Calculated properties

Zr₃ZnC [Cmcm]; r2SCAN meta-GGA; Vzz(Zn) 5.27 ×10²¹ V/m²; zinc electric field gradient (EFG) asymmetry parameter 0.75; abs(CQ) for Zn 15.5 MHz; highest Zn NQR frequency 4.28 MHz; Vzz(C) 0.24 ×10²¹ V/m²; carbon electric field gradient (EFG) asymmetry parameter 0.60
InTiVBr₆ [C2]; r2SCAN+U+rVV10; Vzz(In) -1.70 ×10²¹ V/m²; indium electric field gradient (EFG) asymmetry parameter 0.11; abs(CQ) for In 31.6 MHz; highest In NQR frequency 5.27 MHz; Vzz(Ti) 8.23 ×10²¹ V/m²; titanium electric field gradient (EFG) asymmetry parameter 0.46
Y₄SnAsSe₂ [P2/m]; r2SCAN+rVV10; Vzz(As) 2.19 ×10²¹ V/m²; arsenic electric field gradient (EFG) asymmetry parameter 0.45; abs(CQ) for As 16.5 MHz; highest As NQR frequency 8.51 MHz
jarosite-type KFe₃(SeO₄)₂(OH)₆; r2SCAN+U; Vzz(K) -0.53 ×10²¹ V/m²; potassium electric field gradient (EFG) asymmetry parameter 0.04; abs(CQ) for K 0.779 MHz; highest K NQR frequency 0.390 MHz; Vzz(Fe) 6.26 ×10²¹ V/m²; iron electric field gradient (EFG) asymmetry parameter 0.24